According to r²SCAN+rVV10, Hg$_{9}$Se (mercury selenide) (R$\bar{3}$m, #166) has a spectral width of the hyperbolic region of 0.00 eV, a CIELAB chroma of 0.00, a color coordinate L* of 83, an a* of 0.00, a b* value of 0.00 and a smallest eigenvalue of the plasma frequency tensor of 5.05 eV.
According to r²SCAN+rVV10, SrPt$_{2}$Ge$_{2}$ (strontium platinum germanide) (P4/nmm, #129) has a spectral width of the hyperbolic region of 0.00 eV, a CIELAB chroma of 14, a color coordinate L* of 82, an a* of 1, a b* value of 14 and a smallest eigenvalue of the plasma frequency tensor of 2.83 eV.
According to DFT (r2SCAN), the Ca-Ga compound CaGa (Cmcm, #63) has a spectral width of the hyperbolic region of 0.70 eV, a CIELAB chroma of 6, a color coordinate L* of 79, an a* of 5, a b* value of 4 and a smallest eigenvalue of the plasma frequency tensor of 2.35 eV.
At the DFT (r2SCAN) level, CaAlB4 (P6/mmm) shows a spectral width of the hyperbolic region of 0.00 eV, a CIELAB chroma of 7, a color coordinate L* of 61, an a* of 5, a b* value of 5 and a smallest eigenvalue of the plasma frequency tensor of 3.36 eV.
At the DFT (r2SCAN) level, Sc$_{3}$TaC$_{2}$ (scandium tantalum carbide) (R$\bar{3}$m, #166) shows a spectral width of the hyperbolic region of 0.00 eV, a CIELAB chroma of 15, a color coordinate L* of 72, an a* of 0.00, a b* value of 15 and a smallest eigenvalue of the plasma frequency tensor of 1.93 eV.
At the DFT (r2SCAN) level, cubic RuPtBe2 (Fm-3m, #225) shows a spectral width of the hyperbolic region of 0.00 eV, a CIELAB chroma of 20, a color coordinate L* of 78, an a* of 5, a b* value of 20 and a smallest eigenvalue of the plasma frequency tensor of 7.92 eV.
At the DFT (r2SCAN) level, LiPdBi (F-43m) shows a spectral width of the hyperbolic region of 0.00 eV, a CIELAB chroma of 39, a color coordinate L* of 89, an a* of -3, a b* value of 39 and a smallest eigenvalue of the plasma frequency tensor of 6.76 eV.
According to DFT (r2SCAN), the Sr-Mg-Cd compound Sr$_{2}$Mg$_{11}$Cd$_{6}$ (R$\bar{3}$m, #166) has a spectral width of the hyperbolic region of 0.00 eV, a CIELAB chroma of 0.00, a color coordinate L* of 90, an a* of 0.00, a b* value of 0.00 and a smallest eigenvalue of the plasma frequency tensor of 4.08 eV.
At the DFT (r2SCAN) level, TiTeSe (P2$_{1}$/m, #11) shows a spectral width of the hyperbolic region of 0.00 eV, a CIELAB chroma of 5, a color coordinate L* of 62, an a* of 5, a b* value of -1 and a smallest eigenvalue of the plasma frequency tensor of 0.53 eV.
According to r²SCAN+rVV10, Lu2SnC (P63/mmc) has a spectral width of the hyperbolic region of 0.61 eV, a CIELAB chroma of 6, a color coordinate L* of 78, an a* of 1, a b* value of 5 and a smallest eigenvalue of the plasma frequency tensor of 1.47 eV.
According to r²SCAN+rVV10, PdSe2 (Pa-3) has a spectral width of the hyperbolic region of 0.00 eV, a CIELAB chroma of 6, a color coordinate L* of 70, an a* of 0.00, a b* value of -6 and a smallest eigenvalue of the plasma frequency tensor of 3.53 eV.
At the DFT (r2SCAN) level, ZrNbSi (zirconium niobium silicide) (Pnma, #62) shows a spectral width of the hyperbolic region of 0.00 eV, a CIELAB chroma of 4, a color coordinate L* of 77, an a* of 0.00, a b* value of 4 and a smallest eigenvalue of the plasma frequency tensor of 2.57 eV.